| Crystal | System | Method | Remark | Result |
|---|---|---|---|---|
| CH3C(O)NC(a) → CH2C(O)NC(a) + H(a) on the Ru(10-15) facet | - | r²SCAN+rVV10//rev-vdW-DF2 | not checked against measurements | ΔE of reaction with adsorbates at infinite separation -0.39 eV |
| reaction Ni(acac)2* → Ni(CH3C(O)CC(CH3)O)(acac)* + H* on Al/Ni-terminated NiAl(110) | acac: acetylacetonate | harmonic transition-state theory on r²SCAN+rVV10//rev-vdW-DF2 | the same calculation in rev-vdW-DF2 missed its lab check on barriers; a much lower path may exist | decadic logarithm of the forward rate coefficient in s⁻¹ at 200 °C -10.7; decadic logarithm of the forward rate coefficient in s⁻¹ at 300 °C -6.8; decadic logarithm of the forward rate coefficient in s⁻¹ at 400 °C -4.1; log₁₀(k_−1/s⁻¹), reverse step, per site with θ = 1 for each reacting adsorbate, T = 300 °C -11.4; log10 of the reactive sticking coefficient at 300 °C -4.2 |